With BEEF-vdW, we obtain for ordered Ga0.75Al0.25As (space group Pmm2) a formation energy of -0.38 eV/atom.
With PET-MAD-S 1.6 (machine-learned potential), we obtain for TiYN2 (space group R-3m) a formation energy of -1.88 eV/atom.
With DFT (r2SCAN), we obtain for Co8Al3C (space group P422) a formation energy of 0.20 eV/atom.
Calculations on CdZn2Pt6Rh3 (space group C2/m) with DFT (r2SCAN) yield a formation energy of -0.29 eV/atom.
Calculations on Cd4PbTeSe4 (space group Cm) with SCAN (remark: doubtful: it includes the strain energy of another functional's geometry) yield a formation energy of -0.57 eV/atom.
With DFT-PBEsol, we obtain for ordered NbGe0.75Sn0.25 (space group Pm) a formation energy of -0.02 eV/atom.
With LAK, we obtain for Sc2MgN (space group P6_3/mmc) (remark: doubtful: it includes the strain energy of another functional's geometry) a formation energy of -1.00 eV/atom.
Calculations on ZrHf3C4 (space group Pmmm) with DFT (r2SCAN) yield a formation energy of -1.12 eV/atom.
Calculations on LaRbKSbSe4 (space group P2/m) with r2SCAN+SOC yield a formation energy of -1.42 eV/atom.
With r2SCAN+rVV10, we obtain for VLuO4 (space group Cmcm) a formation energy of -3.20 eV/atom.
Calculations on InZnTi4C2 (space group P-6m2) with DFT (LDA) yield a formation energy of -0.67 eV/atom.
Calculations on PbCa4TeSe4 (space group I4/m) with DFT-PBEsol yield a formation energy of -1.66 eV/atom.
Calculations on HgCdBeTe3 (space group Cm) with PET-OMAD-S+D3(BJ) (machine-learned potential) yield a formation energy of -0.18 eV/atom.
Calculations on Rh2RuCuTa8 (space group I4/mmm) with PET-MAD-S 1.6 (machine-learned potential) yield a formation energy of -0.22 eV/atom.
With RPA@r2SCAN, we obtain for InNaO2 (space group I-42d) a formation energy of -1.75 eV/atom.
Calculations on Ni3Nb (space group Pm-3n) with MS1 yield a formation energy of -0.20 eV/atom. When Ni3Nb (δ) is measured, the formation enthalpy is -130 kJ/mol.